PBEsol run on Cs2AgRhF6 (Fm-3m) (remark: without LO-TO splitting) finished: maximum zone-center phonon frequency (no LO-TO splitting) = 477 cm^-1
MACE-MPA-0 (machine-learned potential) run on NaCuC2 (P4/mmm) (remark: without LO-TO splitting) finished: maximum zone-center phonon frequency (no LO-TO splitting) = 1886 cm^-1
PBEsol run on Pd4Ag5 (#139) (remark: without LO-TO splitting) finished: maximum zone-center phonon frequency (no LO-TO splitting) = 181 cm^-1
PBEsol run on MgCd4O5 (#139) (remark: without LO-TO splitting) finished: maximum zone-center phonon frequency (no LO-TO splitting) = 536 cm^-1
PBEsol run on LaAuZnAs2 (#156) (remark: without LO-TO splitting) finished: maximum zone-center phonon frequency (no LO-TO splitting) = 193 cm^-1
PET-OMat-S (machine-learned potential) run on Mg2LaPd2 (#139) (remark: without LO-TO splitting) finished: maximum zone-center phonon frequency (no LO-TO splitting) = 302 cm^-1
PBEsol run on Sc4Ru3Co (#139) (remark: without LO-TO splitting) finished: maximum zone-center phonon frequency (no LO-TO splitting) = 307 cm^-1
PBEsol run on Cs2AgCuO4 (#38) (remark: without LO-TO splitting) finished: maximum zone-center phonon frequency (no LO-TO splitting) = 624 cm^-1